film of Tl(0001) on B2O3(01−11); r²SCAN+rVV10; interfacial spacing d: 2.89 angstrom